Calculated properties

SnInCo2 (221) surface (Fm-3m, #225); r²SCAN; surface energy σ: 1.03 J/m²
D022-Ga3Ti (110) surface (I4/mmm, #139); r²SCAN; surface energy σ: 1.45 J/m²